Compound  Case  Method  Theoretical largest energy gap near the Fermi level [eV]  Theoretical HOMO-LUMO gap [eV]
calcite-type FeBO<sub>3</sub>  neutral boron-site vacancy, supercell of 40 atoms  GGA-PBEsol  0.275  0.275